Computed values

- H-decorated Cu_In defect in the near-interface region of a-Al2O3 on bixbyite In2O3(001), distance to interface 1: 3.7 Å, bixbyite In2O3 side: HSE06 (remark: one site in one model; one charge is only metastable; this method missed its lab check) transition level above valence band of bixbyite In2O3 (0/-1) 3.47 eV